DFT results

When the (010) Ag2GeTe3 surface (#9) (slab thickness = 6.7 Å) is calculated with HSEsol+SOC, the computed smallest direct gap is 0.845 eV.

We ran HISS on a neutral missing K atom (V_K) in Ag2KRb3P2 (#6) (periodic cell with 32 atoms) and found that its computed widest gap near the Fermi level is 1.626 eV, its net spin moment of the cell is 1 μB and its largest spin moment on one atom is 0.227 μB.